1. amorphous InGaZnO4 surface at a coverage of 6.9 OH per nm², surface Ga atom (bonded to 3 O, and to C of the adsorbate; 2.0 Å below the adsorbate-free surface's top heavy atom) beside reacted AlEt3 (split into C4H10Al (on O) and C2H5 (on Ga)), coverage 0.86 per nm²: r2SCAN ΔSCF on r2SCAN+rVV10 geometries (remark: its lab check passed, but had no case like this; one small patch, and a learned potential made the glass; the surface is metastable, as it has a lower form; its calibration, in a metal, may not carry over; other products may be lower) gallium 2p3/2 ionisation energy referred to the adsorbate-free surface's vacuum level after calibration against a single measured line 1121.61 eV